Calculated properties

formula & symmetry & method & remark & result \\
\hline
SrPdAg4 & P-6m2 & HISS+SOC & - & electronic DOS in a window of about ±0.2 eV centered on the Fermi energy 0.259 states/eV per atom \\
Ca4TeSe3 & R-3m & PET-MAD-S 1.6+D3(BJ) (machine-learned potential) & without LO-TO splitting & highest-frequency Γ mode without LO–TO splitting 269 cm⁻¹ \\
TiVGaAl & Pmmm & HSE06 & without LO-TO splitting & highest-frequency Γ mode without LO–TO splitting 345 cm⁻¹ \\
Zr2TiSn & P4/mmm & r²SCAN+D3(BJ)-ATM & - & heat of formation -0.37 eV/atom \\